First-principles data

hexagonal Ca3Ga8La in P6/mmm, hexagonal
functional: r2SCAN
line resistivity at 8 nm linewidth and 300 K (square cross-section, r2SCAN): 72.7 μΩ cm

tetragonal Ni2P2Rb in I4/mmm, tetragonal
functional: r2SCAN
line resistivity at 8 nm linewidth and 300 K (square cross-section, r2SCAN): 28.2 μΩ cm

tetragonal AuLiPSnSr in P4/nmm, tetragonal
functional: r2SCAN
line resistivity at 8 nm linewidth and 300 K (square cross-section, r2SCAN): 35.9 μΩ cm

C11b molybdenum digermanide
functional: r2SCAN
line resistivity at 8 nm linewidth and 300 K (square cross-section, r2SCAN): 38.9 μΩ cm

tetragonal BaP2Ru2 in I4/mmm, tetragonal
functional: r2SCAN
line resistivity at 8 nm linewidth and 300 K (square cross-section, r2SCAN): 40.3 μΩ cm

CaLuPd2 in Fm-3m
functional: r2SCAN
line resistivity at 8 nm linewidth and 300 K (square cross-section, r2SCAN): 14.1 μΩ cm

rhombohedral Be7LiOs2Si2 in R3m, rhombohedral
functional: r2SCAN
line resistivity at 8 nm linewidth and 300 K (square cross-section, r2SCAN): 43.5 μΩ cm

rhombohedral BHTi in R-3m, rhombohedral
functional: r2SCAN
line resistivity at 8 nm linewidth and 300 K (square cross-section, r2SCAN): 29.2 μΩ cm